Computed values

AgInZnSiTe4 (space group I-4) by SCAN+rVV10 -> heat of formation -0.02 eV/atom
NiPd4Co5 (space group P3m1, trigonal), +2% uniaxial strain along [1-100], other dimensions held by EAM (force field) -> ΔE vs. the undeformed cell 4.063 meV atom⁻¹, σ (uniaxial, tension positive) 4.970 GPa
AgYO2 (space group P6_3/mmc, hexagonal) by MACE-MPA-0 (machine-learned potential) -> heat of formation -2.40 eV/atom
AlGaInP3 (space group P3m1, trigonal) by PET-MAD-S 1.6 (machine-learned potential) -> B_0 74 GPa
Ti3N2O (space group C2/m, monoclinic), on the lattice of Ti3C2O by r2SCAN -> θ_D^el 785.5 K
ZnBeGe2N4 (space group I-42m, tetragonal) by HSE06 -> total-energy difference E − E(ordered I-4) -3.932 meV atom⁻¹
Ag2SrS2 (space group C2/c, monoclinic) by PBEsol (remark: doubtful: it relaxed to a cell whose proportions differ from the given one's by over 8%) -> heat of formation -0.88 eV/atom
RhFe4Cr (space group F-43m, cubic), +1.5% biaxial strain in the (001) plane by r2SCAN -> density of states N(E) averaged over approximately E_F ± 0.2 eV 0.954 states/eV per atom, spin polarization near E_F 65.90 %, maximum site-projected spin moment 3.223 Bohr magnetons